Computed values

PET-OMat-S (machine-learned potential) predicts that YZn3Ru2 [Cmmm] (on the lattice of YZn3Co2) has a lowest optical phonon at the zone centre (negative if imaginary) of 64.00 cm⁻¹.

optB88-vdW gives CaBaLi2Sb2 [P-3m1, No. 164] a hole mass (harmonic mean over directions) of 0.168 m_e, a shear modulus (Hill average) of 29.23 GPa, a Young's modulus (Hill average) of 69.14 GPa, an elastic constant C11 of 82.37 GPa and an elastic constant C12 of 15.26 GPa.

HSE predicts that HfZnN2 [P3m1, No. 156] (uniaxial [0001] strain of +1.5%) has a calculated band gap of 2.92 eV.

HSE predicts that Sr2Au2Zn3Si3 [C2] has a volume of 20.2 Å³ per atom.

PBEsol+D3(BJ)-ATM gives AlGaBAs3 [Imm2, No. 44] a volume of 19.0 Å³ per atom.

GGA-PBEsol predicts that Nb2HfC2N [P3m1, No. 156] has a bulk modulus of 295 GPa.

AM05 predicts that SrAuZn2Sn [I4mm] has a calculated band gap of 0.00 eV.

PET-OMAD-S (machine-learned potential) gives WTi2Pt [P4/mmm] a formation energy of -0.51 eV per atom.

r²SCAN predicts that Al5Ni2Ru3 [P4/mmm, No. 123] has a resistivity from phonons at 300 K (in the basal plane) of 10.55 μΩ cm, a resistivity from phonons at 300 K (along c) of 24.28 μΩ cm, an electron-phonon coupling constant λ of 0.306 and an electrons' mean free path at 300 K of 8.831 nm.

PET-OMAD-S (machine-learned potential) gives SnMg4Te5 [Immm, No. 71] (remark: without LO-TO splitting) a highest zone-center phonon frequency of 222 cm⁻¹.

GGA-PBEsol gives CoRhBaSb2 [I-4m2, No. 119] a formation energy of -0.51 eV per atom.

PET-OMAD-S (machine-learned potential) gives Zn2Cd3STe4 [Imm2, No. 44] a lowest optical phonon at the zone centre (negative if imaginary) of 30.79 cm⁻¹, a mean lattice thermal conductivity at 300 K of 4.503 W/(m K) and a mean lattice thermal conductivity at 300 K with a single isotope of each element of 4.578 W/(m K).

MACE-MPA-0 (machine-learned potential) gives BiMgO3 [R-3, No. 148] a lowest optical phonon at the zone centre (negative if imaginary) of 89.77 cm⁻¹.

MACE-MPA-0 (machine-learned potential) gives AgYGe [P6_3mc, No. 186] (remark: without LO-TO splitting) a highest zone-center phonon frequency of 192 cm⁻¹.

GGA-PBEsol gives Ga2Al3N5 [I4/mmm] (at 8 GPa) a lowest optical phonon at the zone centre (negative if imaginary) of 148.0 cm⁻¹, a mean lattice thermal conductivity at 300 K of 31.85 W/(m K), a lattice thermal conductivity across the c axis at 300 K of 35.03 W/(m K) and a mean lattice thermal conductivity at 300 K with a single isotope of each element of 32.09 W/(m K).

r²SCAN predicts that Mg3BAsO3 [P6_3/mmc, No. 194] has a density of 3.175 g/cm³, a mean distance to the nearest neighbour of 1.826 Å, a lattice constant a of 4.832 Å, a lattice constant c of 10.69 Å and a mean distance from the Mg site to its first shell of neighbours of 2.236 Å.

PET-OMat-S (machine-learned potential) predicts that ZnFe6Si [P4/mmm, No. 123] (remark: without LO-TO splitting) has a highest zone-center phonon frequency of 341 cm⁻¹.

RS-DDH+SOC predicts that Mg5SSeTe3 [R3m] (+1.6% uniaxial strain along [0001], other dimensions held) has a calculated smallest direct gap of 2.607 eV.

GGA-PBEsol gives Bi2HfBaO8 [C2/m, No. 12] (remark: without LO-TO splitting) a highest zone-center phonon frequency of 713 cm⁻¹.

HSE predicts that Ta8Ag [I4/mmm] has a density of states within about 0.2 eV of the Fermi level of 0.636 states/eV per atom.

r²SCAN gives NbTaSi2C4 [P3m1, No. 156] (-4.5% (10-10) biaxial strain) a lattice constant c of 10.57 Å, a density of 6.803 g/cm³, a mean distance to the nearest neighbour of 1.902 Å, a shortest distance from Si to its first shell of neighbours of 1.853 Å, a longest distance from Si to its first shell of neighbours of 1.949 Å and a strain normal to the (10-10) plane of 2.895 %.

PBEsol+DMFT gives Ti4Ir3PtGe4 [P-43m] a largest lasting moment of a d shell in the paramagnet of 0.218 μB, a largest instantaneous moment of a d shell of 1.562 μB and a mass enhancement of the quasiparticles of 1.129.

r²SCAN gives MnP-type NiSi [Pnma] (+0.75% uniaxial strain along [010]) an electron-phonon coupling constant λ of 0.212 and an electrons' mean free path at 300 K of 15.38 nm.

DD-r²SCANH predicts that KFrI2 [R-3m, No. 166] has a calculated band gap of 6.15 eV.